{"compound": "Cr2TiV2O10", "space_group": "P21/m", "system": "temperature: 300", "method": "r2SCAN+U", "share of the heat-carrying phonons' scattering that is by four-phonon collisions at 300 K by the Boltzmann equation in r2SCAN+U [%]": 3.5, "free path beyond which half of the heat is carried at 300 K by the Boltzmann equation in r2SCAN+U [nm]": 71.1}
{"compound": "AlCd2LiTe4", "space_group": "Pmn2_1", "method": "DD-RSH-CAM with spin-orbit coupling", "calculated band gap [eV]": 2.69}
{"compound": "La8Mg2P3S6", "space_group": "R-3m", "method": "r2SCAN+rVV10", "contrast of the reflectance between polarisations at 555 nm [points]": 3}
{"compound": "ordered Sn0.25Ge0.25Si0.5", "space_group": "P-4m2", "system": "temperature: 300", "method": "Boltzmann equation in PET-MAD, on a structure that the potential relaxed and DFT didn't", "mean lattice thermal conductivity at 300 K by the Boltzmann equation in a learned potential [W/(m K)]": 58.96, "lattice thermal conductivity in its best direction at 300 K by the Boltzmann equation in a learned potential [W/(m K)]": 61.86, "lattice thermal conductivity in its worst direction at 300 K by the Boltzmann equation in a learned potential [W/(m K)]": 53.16, "ratio of the best direction's lattice thermal conductivity to the worst's at 300 K by the Boltzmann equation in a learned potential": 1.16, "mean lattice thermal conductivity with one isotope of each element at 300 K by the Boltzmann equation in a learned potential [W/(m K)]": 72.67, "mean width of the phonons, as a share of their frequency, at 300 K by the Boltzmann equation in a learned potential [%]": 0.25}